1. conversion of adsorbed CH3C(C)CHC(CH3)CH2O and adsorbed oxygen into adsorbed CH3C(C)CHC(CH3)CHO and adsorbed OH on Ru(10-11): RPBE//rev-vdW-DF2 activation barrier with respect to the separately adsorbed reactants 1.44 eV
2. the reaction Rh(acac)* + O* → Rh(CH3C(O)CHC(CH2)O)* + OH* on Rh(111), acac: acetylacetonate: rev-vdW-DF2 (remark: this method missed its lab check; the barrier may be too low, as DFT didn't follow the whole path) activation barrier with respect to the separately adsorbed reactants 1.00 eV
3. conversion of surface-bound Al(CH3)3Cl and MoO2Cl into surface-bound Al(CH3)2Cl and MoO2(CH3)Cl on Mo(321): rev-vdW-DF2 (remark: this method missed its lab check; close to its periodic image, so may depend on the cell's size; the barrier may be far too high, as the path may not begin at the reactant's lowest pose; only an estimate, as no saddle converged) activation barrier with respect to the separately adsorbed reactants 0.21 eV
4. conversion of adsorbed C2H4 and adsorbed oxygen into adsorbed CH2CH and adsorbed OH on Ir(211): RPBE//rev-vdW-DF2 activation barrier with respect to the separately adsorbed reactants 1.75 eV
5. surface reaction ScHI2* + H* ⟶ ScI2* + H2* on the Al/Sc-terminated Al3Sc(111) slab: r²SCAN+rVV10//rev-vdW-DF2 (remark: the same calculation in rev-vdW-DF2 missed its lab check; the saddle is only one stage's, and another may be higher; DFT didn't follow the whole path) activation barrier with respect to the separately adsorbed reactants 0.87 eV
6. the reaction Ti(CH3CH(CH2)CH3)I3* + H* → TiI3* + CH3CH(CH3)CH3* on Al-terminated γ-TiAl(110): RPBE//rev-vdW-DF2 (remark: may include the slab's own magnetism; a lower path, on which other bonds change too, may exist) activation barrier with respect to the separately adsorbed reactants 1.39 eV
7. conversion of surface-bound WCl5 and AlH3Cl into surface-bound WHCl5 and AlH2Cl on W(110): r²SCAN+rVV10//rev-vdW-DF2 (remark: the same calculation in rev-vdW-DF2 missed its lab check; the barrier may be far too high, as the path may not begin at the reactant's lowest pose; only an estimate, as no saddle converged) activation barrier with respect to the separately adsorbed reactants 1.90 eV
8. reaction between AlI2 and Co(tmeda)Cl2 giving AlClI2 and Co(tmeda)Cl on the Al/Co-terminated (110) facet of CoAl (all species adsorbed), tmeda: tetramethylethylenediamine: optB88-vdW//rev-vdW-DF2 (remark: the same calculation in rev-vdW-DF2 missed its lab check; a bond is so stretched that an adsorbate may be little more than its pieces; the barrier may be far too high, as the path may not begin at the reactant's lowest pose; further bonds break past the saddle) activation barrier with respect to the separately adsorbed reactants 0.82 eV
9. reaction TiCl4* + AlH3* → AlH3Cl* + TiCl3* on the Al-terminated Al3Ti(110) surface: RPBE//rev-vdW-DF2 activation barrier with respect to the separately adsorbed reactants 0.67 eV
10. step Al(C2H5)(ad) + H(ad) → Al(ad) + C2H6(ad) on the Al termination of Al3Ta(110): optB88-vdW//rev-vdW-DF2 (remark: the same calculation in rev-vdW-DF2 missed its lab check; a lower minimum lies just before the saddle) activation barrier with respect to the separately adsorbed reactants 1.30 eV
11. SiCl* + H* → HCl* + Si* on Cu(111): optB88-vdW//rev-vdW-DF2 (remark: the same calculation in rev-vdW-DF2 missed its lab check; only an estimate, as no saddle converged) activation barrier with respect to the separately adsorbed reactants 1.42 eV
12. surface reaction MoCl4(ads) + SiCl3(ads) → MoCl3(ads) + SiCl4(ads) on Si-terminated tetragonal MoSi2(112): r²SCAN+rVV10//rev-vdW-DF2 (remark: the same calculation in rev-vdW-DF2 missed its lab check; the surface itself rearranges; only an estimate, as no saddle converged) activation barrier with respect to the separately adsorbed reactants 1.59 eV
13. the reaction Ru(OH)* + H* → Ru* + H2O* on Al-terminated RuAl(100): r²SCAN+rVV10//rev-vdW-DF2 (remark: the same calculation in rev-vdW-DF2 missed its lab check; a lower path, on which other bonds change too, may exist) activation barrier with respect to the separately adsorbed reactants 1.09 eV